Computed values

- pyrite-type CuS2, (100) surface: r²SCAN E_vac − EF 5.31 eV
- Pd2ScB (P6_222, no. 180), (11-20) surface: r²SCAN E_vac − EF 4.10 eV
- FeMnGe (P-3m1, no. 164), (11-20) surface: r²SCAN E_vac − EF 4.50 eV
- GaNi5As (P4/mmm, no. 123), (100) surface, spin polarisation off: r²SCAN E_vac − EF 4.48 eV
- Ba3PdIn2 (C2/c), (11-2) surface: r²SCAN E_vac − EF 2.70 eV
- In8PtLi2 (P4/mmm, no. 123), (001) surface: r²SCAN E_vac − EF 4.10 eV
- LaPd2Al2 (P4/nmm), (201) surface: r²SCAN E_vac − EF 3.57 eV
- A15 Cr3Si, (221) surface, spin polarisation off: GGA-PBEsol E_vac − EF 4.38 eV [experimental value: Cr3Si (phase not stated): work function 3.23 eV (1400 K, thermionic emission)]
- ZnTiHfN (Cmcm, no. 63), (150) surface: r²SCAN E_vac − EF 3.67 eV
- Nb2Zr2C3 (R-3m, no. 166), (10-17) surface: r²SCAN E_vac − EF 3.92 eV
- ScMgIn (P63/mmc), (11-20) surface: r²SCAN E_vac − EF 4.05 eV
- La2SnTe (C2/c), (001) surface: r²SCAN+rVV10 E_vac − EF 3.63 eV